{"compound": "monoclinic AmCrOS2", "space_group": "C2/m, monoclinic", "method": "r2SCAN shifted to the HSE06 gap", "refractive index extrapolated to infinite wavelength": 3.05, "high-frequency dielectric constant": 9.32, "refractive index at 589 nm": 3.45, "long-wavelength Δn": 0.420, "birefringence at a wavelength of 589 nm": 0.480, "direct-transition absorption onset at α = 1 × 10⁴ cm⁻¹ [eV]": 1.56}
{"compound": "orthorhombic Cu2In2Mg", "space_group": "Pmmn, orthorhombic", "method": "DFT (r2SCAN)", "⟨q_Bader⟩(Mg) [e]": 1.57, "⟨q_Bader⟩(Cu) [e]": -0.76, "⟨q_Bader⟩(In) [e]": -0.02}
{"compound": "Bi3SeBr7", "space_group": "P3m1", "method": "r2SCAN + SOC", "r²SCAN energy gap with spin-orbit interaction [eV]": 1.76}
{"compound": "Rb3ThF7", "space_group": "Cm", "method": "DFT (r2SCAN)", "energy above the ground-state hull [meV per atom]": 26, "atomization energy per atom [eV per atom]": 4.97, "volumetric mass density [g/cm^3]": 4.26, "formation energy E_f calculated with spin–orbit coupling (SOC) [eV per atom]": -3.672}